Simulation summary

PET-OMat-S (machine-learned potential) run on orthorhombic Li6CoMnN4 (No. 23) (remark: without LO-TO splitting) finished: top optical phonon = 640 cm⁻¹
PET-OMat-S (machine-learned potential) run on trigonal AuCu5Sn6 (No. 164) (remark: without LO-TO splitting) finished: top optical phonon = 218 cm⁻¹